Calculated properties

SrAu2Al2 (P4/nmm)
functional: MS1
calculated energy band gap: 0.0 eV